Calculations on Os4AlGaO8 (space group No. 216) with PBEsol yield a total magnetic moment per atom of 0.19 μ_B/atom.